First-principles data

C12H10Cl2N2 (space group P21/c) / r²SCAN / r²SCAN energy gap without spin-orbit interaction 3.31 eV